At the PBEsol ΔSCF on r2SCAN+rVV10 geometries level, a surface Hf atom (bonded to 5 O and N, and to Cl of the adsorbate; 1.2 Å below the adsorbate-free surface's top heavy atom) beside reacted SiMe3Cl (split into C3H9Si (on N) and Cl (on Hf)) on aminated monoclinic HfO2(001) slab with 3.8 NH2 and 3.8 OH per nm², both in bridge sites (adsorption density 0.95 nm⁻²) (remark: its lab check passed, but had no case like this; the surface is metastable, as it has a lower form; its calibration, in a metal, may not carry over; other products may be lower; less sure for a transition metal in a compound) shows a Hf 4f7/2 BE (vs. E_vac of the adsorbate-free surface, one-point calibration to experiment) of 20.19 eV.